Calculated properties

MgTiNi2Sn2 (space group R3m) by r2SCAN -> cell volume per atom 18 Å^3/atom
Sc3Pd2PtGa3 (space group P-62m) by r2SCAN -> cell volume per atom 17 Å^3/atom
Fr4Mg3H10 (space group Cmce) by r2SCAN -> cell volume per atom 19 Å^3/atom
La2Cu4Ge3As (space group P4mm) by r2SCAN -> cell volume per atom 18 Å^3/atom
KGa(PO4)F (space group Pna2_1) by r2SCAN -> cell volume per atom 13 Å^3/atom
Sr2CuGe2Si (space group Fmmm) by r2SCAN -> cell volume per atom 23 Å^3/atom
Zr2VAg (space group P4/mmm) by r2SCAN -> cell volume per atom 20 Å^3/atom
Pd8PtTe2 (space group C2/m) by r2SCAN -> cell volume per atom 17 Å^3/atom
MgCo2F6 (space group R3) by r2SCAN+U -> cell volume per atom 12 Å^3/atom
NbFeSi (space group Cmcm) by r2SCAN -> cell volume per atom 14 Å^3/atom
Ca3AlSi3 (space group C2/m) by r2SCAN -> cell volume per atom 23 Å^3/atom
KTlUO4 (space group I4mm) by r2SCAN -> cell volume per atom 18 Å^3/atom